[PBE+U] SrGdCuSe₃ (Pnma, #62): largest spin moment on one atom = 6.870 μB
[PET-OMat-S (machine-learned potential)] VPtSe₄ (C2/m, #12) (remark: doubtful: it includes the strain energy of another functional's geometry): formation energy = -0.43 eV/atom
[revPBE] tungsten disulfide, two-dimensional structure, biaxial in-plane strain ε = +1%: lowest optical phonon at the zone centre (negative if imaginary) = 281.0 cm⁻¹
[SevenNet-l3i5 (machine-learned potential)] RbCuMnN₂ (P4̄m2, #115): formation energy = -0.02 eV/atom